Computed values

We ran LAK + Boltzmann transport on bcc Mo(100) roughened by 0.5 monolayer of its own atoms on random lattice sites and then with 3.8 Cl atoms per nm², deposited at random and annealed (averaged over 2 independent structures, in-plane cell area 159 Å²) (remark: the same calculation in r2SCAN missed its lab check; the bare face reconstructs in this cell) and found that its non-specularity 1 − p of electron scattering (0 if specular) is 0.827 and its excess resistivity × film thickness per surface, thick-film limit is 11.12 μΩ cm nm.
When the aqueous [Ta(C₂H₄O₂)(OH)₃(H₂O)] complex (octahedral, singlet, ligand bound by 2 alcohol O; ligand, in any protonation state: ethylene glycol) is calculated with ωB97M-V/SMD//B3LYP-D4 with 12 explicit outer waters, the total IAO charge on the outer water molecules is 0.05 e.
When (Ge, Ti) co-doped monoclinic ZrO₂ (P21/c) with 3.12% Ge and 3.12% Ti on the cation sites (σ = 0, single SQS configuration, Zr₃₀GeTiO₆₄) is calculated with r2SCAN meta-GGA (remark: not checked against measurements), the smallest pseudocubic lattice constant is 5.140 angstrom, the median of the three pseudocubic lattice parameters is 5.180 angstrom and the largest pseudocubic lattice parameter is 5.349 angstrom.
When an inhibitor layer of (dimethylamino)trimethylsilane (bound by SiMe3(NMe2) + H* → SiC3H9* + C2H7N) on Si(100)-(2×1):OH,H (one pair per dimer, OH confined to one side of the dimer row) (1.18 nm² surface unit cell) is calculated with r2SCAN+rVV10 (remark: this method missed its lab check on layers' densities and losses), the reaction energy per added molecule from 0 to 0.8 per nm² is -0.95 eV, the reaction energy per added molecule from 0.8 to 1.7 per nm² is -1.02 eV, the reaction energy per added molecule from 1.7 to 2.5 per nm² is -0.76 eV and the reaction energy per added molecule from 2.5 to 3.4 per nm² is -0.82 eV.